[PBEsol] tetragonal (P42/nmc) ZrO2 with Sn on 37.5% of the cation sites, stress-free, one quasi-random Zr20Sn12O64 cell (remark: not checked against measurements): mean electronic dielectric constant = 5.30
[PBEsol] Mg-Sn co-doped wurtzite AlN with 12.5% Mg and 12.5% Sn on the cation sites, stress-free, one quasi-random Al36Mg6Sn6N48 cell (remark: not checked against measurements): a = 3.193 angstrom, c-axis lattice parameter = 5.097 angstrom